Computed values

crystal & system & theory & remark & result \\
\hline
amorphous InGaZnO$_{4}$ generated with a cooling rate of 270 K/ps & O atom (bonded to 1 In, 1 Ga and 1 Zn; 3.05 Å from the defect) at an O vacancy (charge 0; the missing O was bonded to 2 In and 2 Zn; nearest metals Zn at 1.5 Å, Zn at 1.9 Å, In at 1.9 Å, In at 2.4 Å and Ga at 3.5 Å) & HSE06 on r2SCAN geometries & such values missed their lab check; a learned potential made the glass & ¹⁷O QCC (C_Q) 5.08 MHz \\
amorphous In-Ga-Zn-O (In:Ga:Zn = 1:2:1) & O atom (bonded to 2 Ga and 1 Zn; 3.22 Å from the defect) at an O vacancy (charge 0; the missing O was bonded to 1 Ga and 3 Zn; nearest metals Zn at 1.5 Å, Zn at 1.6 Å, Zn at 1.6 Å, Ga at 2.7 Å and In at 3.5 Å) & LAK on r2SCAN geometries & such values missed their lab check; a learned potential made the glass & ¹⁷O QCC (C_Q) 4.89 MHz \\
amorphous In-Ga-Zn-O (In:Ga:Zn = 10:1:1) & O atom (bonded to 3 In; 3.96 Å from the defect) at interstitial H (charge -1; as a hydroxyl; nearest metals In at 2.6 Å, Ga at 2.7 Å, In at 2.7 Å, In at 2.7 Å and In at 2.8 Å) & HSE06 on r2SCAN geometries & such values missed their lab check; a learned potential made the glass; it may ionize in a larger cell; metals trap two of the electrons, and in HSE06 such forms are almost never as stable as charge +1 & ¹⁷O QCC (C_Q) 4.81 MHz \\
amorphous In-Ga-Zn-O (In:Ga:Zn = 4:2:3) & O atom (bonded to 1 In and 2 Ga at 1.86 to 2.18 Å), defect-free, quenched sample 3 & r2SCAN with semicore states & such values missed their lab check; a learned potential made the glass & ¹⁷O QCC (C_Q) 4.92 MHz \\
Ga-Zn-O in the amorphous phase (Ga:Zn at. ratio 5:1) & O atom (bonded to 3 Ga; 2.83 Å from the defect) at an O vacancy holding one H (charge +1; as H on metal; the missing O was bonded to 3 Ga; nearest metals Ga at 1.7 Å, Ga at 1.8 Å, Ga at 2.2 Å, Ga at 3.5 Å and Ga at 3.5 Å) & HSE06 on r2SCAN geometries & such values missed their lab check; a learned potential made the glass & ¹⁷O QCC (C_Q) 6.47 MHz \\
amorphous In-Zn oxide (In:Zn = 1:3) & O atom (bonded to 2 In and 2 Zn; 3.81 Å from the defect) at an O vacancy holding two H (charge +2; as one H on metal and a hydroxyl; the missing O was bonded to 2 In and 2 Zn; nearest metals Zn at 1.8 Å, Zn at 2.3 Å, In at 2.5 Å, In at 2.6 Å and Zn at 2.8 Å) & DFT (r2SCAN) & such values missed their lab check; a learned potential made the glass & ¹⁷O QCC (C_Q) 2.02 MHz; EFG asymmetry parameter η 0.45 \\
In-Ga-O in the amorphous phase (In:Ga at. ratio 3:1) & O atom (bonded to 4 In; 3.23 Å from the defect) at an O vacancy holding one H (charge +1; as H on metal; the missing O was bonded to 3 In and 1 Ga; nearest metals In at 2.0 Å, In at 2.2 Å, In at 2.3 Å, Ga at 2.9 Å and In at 3.7 Å) & DFT (r2SCAN) & such values missed their lab check; a learned potential made the glass; the sign means little, as η is near 1 & ¹⁷O QCC (C_Q) -1.69 MHz; EFG asymmetry parameter η 0.99 \\
In-Zn-O in the amorphous phase (In:Zn at. ratio 1:5) & O atom (bonded to 1 In and 3 Zn; 3.91 Å from the defect) at interstitial H (charge +1; as a hydroxyl; nearest metals Zn at 2.5 Å, Zn at 2.5 Å, Zn at 2.5 Å, Zn at 2.6 Å and Zn at 2.7 Å) & HSE06 on r2SCAN geometries & such values missed their lab check; a learned potential made the glass & ¹⁷O QCC (C_Q) 2.91 MHz \\
amorphous In-Ga-Zn-O (In:Ga:Zn = 3:1:1) & O atom (bonded to 2 In and 2 Zn at 1.99 to 2.19 Å), defect-free, quenched sample 4 & DFT (r2SCAN) & such values missed their lab check; a learned potential made the glass & ¹⁷O QCC (C_Q) 2.12 MHz; EFG asymmetry parameter η 0.68 \\
amorphous In-Ga-Zn-O (In:Ga:Zn = 2:2:1) & O atom (bonded to 3 In and 1 Ga; 3.06 Å from the defect) at interstitial H (charge -1; as a hydroxyl; nearest metals Zn at 2.4 Å, In at 2.7 Å, In at 2.8 Å, Ga at 2.9 Å and In at 3.1 Å) & HSE06 on r2SCAN geometries & such values missed their lab check; a learned potential made the glass; metals trap two of the electrons, and in HSE06 such forms are almost never as stable as charge +1 & ¹⁷O QCC (C_Q) -3.24 MHz \\
amorphous In-Ga-Zn oxide (In:Ga:Zn = 2:1:1) & O atom (bonded to 2 In and 1 Ga; 3.56 Å from the defect) at an O vacancy holding two H (charge 0; as two H on metals; the missing O was bonded to 4 In; nearest metals In at 1.9 Å, In at 2.4 Å, In at 2.6 Å, In at 3.5 Å and In at 3.6 Å) & DFT (r2SCAN) & such values missed their lab check; a learned potential made the glass; includes a lasting rearrangement of the glass & ¹⁷O QCC (C_Q) 4.74 MHz; EFG asymmetry parameter η 0.43 \\
amorphous In-Zn oxide (In:Zn = 1:1) & O atom (of a hydroxyl; neighbours Zn at 1.99 Å (which has 4 O), In at 2.20 Å (6 O), In at 2.27 Å (6 O); H at 1.023 Å; 1.02 Å from the defect) at interstitial H (charge -1; as a hydroxyl; nearest metals Zn at 2.0 Å, In at 2.4 Å, In at 2.7 Å, In at 2.7 Å and In at 3.0 Å) & LAK on r2SCAN geometries & such values missed their lab check; a learned potential made the glass; metals trap two of the electrons, and in HSE06 such forms are almost never as stable as charge +1; the sign means little, as η is near 1 & ¹⁷O QCC (C_Q) 3.42 MHz; EFG asymmetry parameter η 0.97 \\
amorphous In-Ga-Zn-O (In:Ga:Zn = 3:1:2) & O atom (bonded to 3 In and 1 Zn; 2.59 Å from the defect) at an O vacancy (charge 0; the missing O was bonded to 3 In; nearest metals In at 1.3 Å, In at 1.9 Å, In at 2.6 Å, In at 3.6 Å and Zn at 3.8 Å) & LAK on r2SCAN geometries & such values missed their lab check; a learned potential made the glass & ¹⁷O QCC (C_Q) -2.34 MHz \\
amorphous In-Ga-Zn oxide (In:Ga:Zn = 2:1:2) & O atom (bonded to 2 In and 2 Zn; 2.72 Å from the defect) at an O vacancy (charge +2; the missing O was bonded to 2 In, 1 Ga and 1 Zn; nearest metals Ga at 2.1 Å, Zn at 2.4 Å, In at 2.4 Å, In at 2.6 Å and Ga at 3.2 Å) & LAK on r2SCAN geometries & such values missed their lab check; a learned potential made the glass & ¹⁷O QCC (C_Q) -2.20 MHz \\